crystal  case  theory  remark  result
fluorinated monoclinic HfO₂(1̄11) with a surface F density of 18.3 × 10¹⁴ cm⁻²  C atom (bonded to O and 2 C; one of 2 alike) of intact adsorbed hexafluoroacetylacetone (enol), 0.76 nm⁻² coverage  HSE06 ΔSCF on r2SCAN+rVV10 geometries  its lab check passed, but had no case like this; the surface is metastable, as it has a lower form; a bond of the surface opens  C 1s core-electron binding energy (CEBE) from the adsorbate-free substrate's vacuum level on a scale anchored to one measured line 294.64 eV
gaseous (2,4-dimethylpentadienyl)(ethylcyclopentadienyl)ruthenium (Ru(EtCp)(dmpd))  C atom (bonded to H, 2 C and Ru; C-C 1.43 Å, C-Ru 2.18 Å), isolated molecule  HSE06 ΔSCF on r2SCAN+rVV10 geometries  its lab check passed, but lacked some of these elements  C 1s core ionization energy (vacuum-level reference, calibrated using one measured peak) 290.06 eV; ΔBE(C 1s) vs. gas-phase CH₄ (reference C bonded to 4 H) -0.78 eV
Cl–Si(100)(2×1) with one Si–Cl bond per dimer atom  C atom (in C2HF3O2; bonded to 3 F and C) of reacted CF3COOH (inserted into a surface Si-Si bond), 0.85 nm⁻² coverage  PBEsol ΔSCF on r2SCAN+rVV10 geometries  other products may be lower; less sure, as electrons probably drifted into a level that the hole pulls down  C 1s core-electron binding energy (CEBE) from the adsorbate-free substrate's vacuum level on a scale anchored to one measured line 297.16 eV
dehydrated amorphous SiO₂ with strained, exposed Si sites and 1.4 free OH/nm²  C atom (bonded to 2 H and 2 C; one of 2 alike) of intact adsorbed BuNH2, 0.69 nm⁻² coverage  HSE06 ΔSCF on r2SCAN+rVV10 geometries  its lab check passed, but had no case like this; one small patch, and a learned potential made the glass; the surface is metastable, as it has a lower form  C 1s core-electron binding energy (CEBE) from the adsorbate-free substrate's vacuum level on a scale anchored to one measured line 290.87 eV